Computed values

crystal	space group	functional	result
tetragonal La$_{4}$PtZn$_{3}$	P4/mmm, No. 123	r2SCAN	width of the hyperbolic frequency range 0.00 eV; interband ε$_{2}$ averaged over 800–2500 nm 37
Sr5C4S	Cm	r2SCAN	net magnetic moment μ 0.0 Bohr magnetons per atom
rhombohedral INaPbS	R3m, No. 160	r2SCAN+rVV10 shifted to the HSE06 gap	refractive index for 589 nm light polarised normal to the c axis 2.67; c-axis refractive index at 589 nm 2.61
orthorhombic GaInPd	Pnma, No. 62	r2SCAN	closest Pd–Ga contact distance 2.59 Å; closest Pd–In contact distance 2.80 Å
triclinic C$_{24}$H$_{32}$Br$_{2}$N$_{4}$O$_{6}$	P$\bar{1}$, No. 2	r2SCAN+rVV10	band-gap shift per unit pressure -85.5 meV/GPa; theoretical V(dE_g/dV) 1.00 eV; theoretical volume deformation potential of the minimum direct band gap 1.00 eV; B 11.7 GPa
orthorhombic AuKRbSb	Ama2, No. 40	r2SCAN+rVV10	effective electron mass in the a direction 0.22 m₀; m$_{e}$* along c 0.62 m₀; electron m* (∥ b) 0.88 m₀
monoclinic Ag$_{6}$MgPd$_{2}$	C2/m, No. 12	r2SCAN	unscreened Drude ħω_p 7.03 eV; smallest principal Drude plasma energy ħω_p 6.79 eV; −Re(ε)/Im(ε) at a wavelength of 633 nm 1.5; opaque-surface solar absorptance α$_{sol}$ 23 %; light transmittance τ$_{v}$ of a 10 nm layer 46 %; width of the hyperbolic frequency range 0.00 eV
monoclinic As$_{2}$Hf$_{2}$IrRh	Pm, No. 6	r2SCAN	formation enthalpy -1.0 eV atom⁻¹
monoclinic K$_{2}$C$_{4}$O$_{2}$S$_{2}$·2H$_{2}$O	P2$_{1}$/c, No. 14	r2SCAN+rVV10	44 component of the elastic stiffness tensor in Voigt notation 11.9 GPa; 55 component of the elastic stiffness tensor in Voigt notation 11.1 GPa; 66 component of the elastic stiffness tensor in Voigt notation 8.4 GPa; 15 component of the elastic stiffness tensor in Voigt notation 2.2 GPa; 25 component of the elastic stiffness tensor in Voigt notation 4.4 GPa; 35 component of the elastic stiffness tensor in Voigt notation -0.1 GPa
hexagonal B$_{2}$Bi$_{2}$O$_{7}$Sr	P6$_{3}$/m, No. 176	r2SCAN+rVV10 shifted to the HSE06 gap	zero-frequency electronic refractive index 2.12; ion-clamped dielectric constant 4.48; refractive index at 589 nm 2.19; optical birefringence (λ → ∞) 0.079; refractive-index anisotropy at 589 nm 0.096; reciprocal dispersive power 21
tetragonal AuRhZr	I4mm, No. 107	r2SCAN	bulk resistivity times mean free path along the axis where the product is largest 24.2 ×10⁻¹⁶ Ω m²
rhombohedral Ga$_{2}$NiO$_{6}$Sn	R3, No. 146	r2SCAN+U	ratio of bulk modulus to shear modulus 2.32; longitudinal wave speed c$_{L}$ 6.98 km/s; transverse sound velocity 3.65 km/s; mean acoustic wave velocity 4.09 km/s; characteristic Debye temperature Θ 558 K; glass limit of κ$_{lat}$ 1.7 W m-1 K-1
triclinic C$_{15}$H$_{15}$NO$_{4}$S	P$\bar{1}$, No. 2	r2SCAN+rVV10	formation enthalpy -0.2 eV atom⁻¹
KMgAlF6	Imma	r2SCAN	theoretical lowest direct bandgap 7.61 eV
trigonal Cl$_{6}$LiPuSn	P$\bar{3}$1c, No. 163	r2SCAN+rVV10	volume magnetization μ$_{0M}$ 0.24 T
RbAgBe2F6	C2/c	r2SCAN	energy above the hull (EAH) 13 meV/atom; atomization energy per atom 4.61 eV atom⁻¹; mass density 3.99 g cm⁻³